At the PBEsol (partly with r2SCAN force constants) + T-matrix and Boltzmann transport level, an aluminum substitutional on hafnium in monoclinic hafnia (direction-averaged, q = +1, n_def = 1e20 cm⁻³, carrier-phonon scattering not included) (remark: the same calculation in r2SCAN missed its lab check on dopants that give free carriers; the defect's scattering is probably a little low; the host's anharmonic force constants fit less well than usual; rough, as a distortion around the defect is nearly unstable) shows a κ_L (300 K, boundary MFP 20 nm) of 4.34 W/(m K), a κ_L (300 K, boundary MFP 100 nm) of 6.11 W/(m K) and a κ_L (300 K, boundary MFP 1000 nm) of 8.09 W/(m K).